formula	space group	case	method	remark	result
interstitial O impurity at an asymmetric Σ27 grain boundary in fcc Rh, (1 -4 1)/(-11 -4 5), misorientation 35.4°	-	site at rank 75 of 146 in descending stability according to a machine-learned interatomic potential, solute atoms per area 1.09 nm⁻²	PBEsol + Landauer transport	the same calculation in r2SCAN missed its lab check on pure metals' clean boundaries	impurity-induced excess boundary resistance (resistance × area) 0.029 fΩ m²; areal resistance 0.484 fΩ m²; average reflection probability R for electrons incident from the (1 -4 1) grain 53.3 %; average reflection probability R for electrons incident from the (-11 -4 5) grain 52.9 %; Landauer–Büttiker conductance per unit area 1.096 ×10¹⁵ S/m²
clean (010) face of orthorhombic NiSi (Pnma, shortest axis b)	-	S atom (bonded to 2 H, and to 2 Ni of the surface) of intact adsorbed H2S, adsorption density 0.89 nm⁻²	PBEsol ΔSCF on r²SCAN+rVV10 geometries	not checked against measurements; the thin slab distorts; the surface is metastable, as it has a lower form; at best metastable, as a reacted form is lower; a bond of the surface opens	shift in S 2p3/2 core ionisation energy (binding energy plus adsorbate-free surface work function) relative to sulfur attached to 2 H in H2S gas -1.15 eV
non-crystalline In-Zn oxide of metal composition In:Zn = 1:1	-	O atom (bonded to 3 In; 3.63 Å from the defect) at an O vacancy holding one H (charge +1; as H on metal; the missing O was bonded to 4 In; nearest metals In at 2.1 Å, In at 2.1 Å, In at 2.4 Å, In at 2.5 Å and In at 3.6 Å)	DFT (r2SCAN)	such values missed their lab check; a learned potential made the glass	¹⁷O C_Q 5.25 MHz; quadrupolar asymmetry parameter ηQ 0.14
Mg-doped polar orthorhombic ZrO2 (Pca2₁) with Mg on 3.12% of cation sites and charge-compensating vacancies on 1.56% of O sites	-	unstressed, disorder represented by a single Zr31MgO63 quasirandom cell	hybrid DFT (HSE06)	not checked against measurements	calculated band-gap energy (counting any defect levels) 5.21 eV
hydroxylated α-Al2O3(0001) (15.3 bridging OH/nm²)	-	Mo atom (in Cl3MoO; bonded to O and 3 Cl, and to 3 O of the surface) of the adsorbed product of the step O-H* + MoOCl4 → O-MoOCl3* + HCl, adsorption density 0.73 nm⁻²	r²SCAN+rVV10	the product may have lower forms	molybdenum–oxygen bond length 1.67 Å; shortest Mo–Cl bond length 2.41 Å; longest Mo-Cl bond distance 2.45 Å; d_min(Mo_ads–O_surf) 1.88 Å; d_max(Mo–O_surf) 2.32 Å; vertical distance above the highest heavy atom of the adsorbate-free surface 1.6 Å
gas-phase dissociative ionization e⁻ + RhCp(CO)(N2) → RhCp(N2)⁺ + CO + 2 e⁻	-	-	ωB97M-V//ωB97X-D3(BJ)	not checked against measurements; far from the other functionals	Eth (thermochemical, 0 K) 8.41 eV
hexagonal WC	-	-	LAK	not checked against measurements	ρ₀λ product along a (constant mean free path approximation) 36.3 ×10⁻¹⁶ Ω m²; c-axis ρ₀λ figure of merit in the constant-mean-free-path approximation 36.7 ×10⁻¹⁶ Ω m²; ρλ averaged over directions at constant λ 36.5 ×10⁻¹⁶ Ω m²
Y,Nb-codoped polar orthorhombic HfO2 (Pca2₁) with 3.12% Y and 3.12% Nb on the cation sites	-	unstressed, disorder represented by a single Hf30YNbO64 quasirandom cell	DFT-LDA	not checked against measurements	lattice parameter a 5.187 Å; unit-cell dimension along the b axis 4.983 Å; unit-cell dimension along the c axis 5.003 Å
Al-doped rutile TiO2 with 2 Al replacing Ti and 1 O vacancy per 8 formula units	-	(110) layer lattice-matched by strain to MoO2, lowest in energy of the arrangements tried, space group P1, parent rutile cell axes with a ≤ b, single domain under constant strain at 0 K	r²SCAN+rVV10 with PBEsol's Born charges and ε∞	this method missed its lab check; the cell is polar, so this may be a frozen ferroelectric's response; undoped rutile TiO2 comes out much too soft	average static dielectric constant 46.5; static dielectric constant εs normal to the film plane 62.3; static dielectric constant ε0 in the a direction 42.1; total (electronic + ionic) dielectric constant along b 45.1; static permittivity parallel to the c axis 52.3
β-Si3N4	P63/m	C on Si's site next to interstitial H, charge 0, spin 1/2, about Cs symmetry, nucleus: Si with 4 N at 1.72 to 1.77 Å, 2.79 Å from the atom with the most spin, mean of 2 alike	r²SCAN on HSE06 geometries	this charge is never the stable one	N↑ − N↓ in the atom's Voronoi cell 0.012 electrons
antipolar o-ZrO2 (Pbca) with 12.5% of cation sites occupied by Al and 12.5% by Ta	-	unstressed, disorder represented by a single Zr24Al4Ta4O64 quasirandom cell	DFT (r2SCAN)	not checked against measurements	total energy relative to the ferroelectric orthorhombic phase (Pca21) 37.9 meV per formula unit
rutile cell of 8 TiO2 formula units in which hafnium replaces 1 of the titanium atoms	-	(110) epi layer, fully strained to IrO2, sp. gr. Cm, ideal rutile cell setting, a ≤ b	DFT-LDA	the same calculation in PBEsol on the r2SCAN+rVV10 structure missed its lab check; functionals give different space groups; for one orientation of the dopants	optical dielectric constant along the a axis 7.26; ε^∞_bb 7.26; optical dielectric constant along the c axis 7.68
gas-phase reaction Co(acac)3 + NH3 → Co(NH2)(acac)2 + Hacac	-	acac: acetylacetonato	transition-state theory on r²SCAN-D4//PBE0-D3(BJ)	not checked against measurements; the saddle lies below the separated products; a ground state's spin is unsure; the products need a change of spin; a lower saddle may have been missed; the barrier from the reactants' complex may be much higher	log10 of the pseudo-first-order rate constant in s⁻¹ at 100 Pa of co-reactant and 200 °C -10.8; log10 of the pseudo-first-order rate constant in s⁻¹ at 100 Pa of co-reactant and 300 °C -8.3; log10 of the pseudo-first-order rate constant in s⁻¹ at 100 Pa of co-reactant and 400 °C -6.6
aqueous W-O scission with HBr as the etching species (WO2(OH)-OWO2OH cluster for WO3)	-	3 more waters included explicitly, 1 mol dm⁻³ etchant with its components already associated, metal first takes up the new ligand	B3LYP-D4/C-PCM	this method missed its lab check; the metal has fewer neighbors than in many solids, so may react far more easily than its film; the metal may hold too few waters; ωB97M-V's barriers on metals are below measured ones; forms with a further bridge, which can be much lower, were left out	Gibbs free energy increase at 25 °C between the two points that define the ωB97M-V barrier 59.1 kJ mol⁻¹
free-standing (-111) slab of monoclinic (P21/c) HfO2 with 6 cation layers	-	bare, doped with 1 Si for Hf per 44 Å² cell, dopants in the outermost cation layer	r²SCAN+rVV10	not checked against measurements; the k-mesh can miss a band edge	ionisation potential of the dopant-side surface 7.60 eV; IP (far surface) 6.85 eV; electron affinity χ on the dopant side 3.40 eV; electron affinity (EA) at the face farther from the dopants 2.64 eV; calculated band-gap energy (counting any surface states) 4.21 eV
gaseous Si(OMe)	-	name: methoxosilicon	binary-encounter-Bethe (BEB) theory on Hartree-Fock orbitals with an ωB97M-V threshold	not checked against measurements	maximum total electron-impact ionization cross section 8.01 Å²; E(σ_max) for electron-impact ionization 66 eV